First-principles data

crystal & symmetry & case & method & remark & specific surface energy [J m⁻²] \\
\hline
AlAu$_{8}$(100) surface & C2/m & 17.6 Å thick layer & vdW-DF3-opt2 & doubtful: it includes the strain energy of another functional's geometry & 1.22 \\
Ir8Cu & I4/mmm & (100) surface, 16.2 Å film & r2SCAN+SOC & doubtful: it includes the strain energy of another functional's geometry & 3.03 \\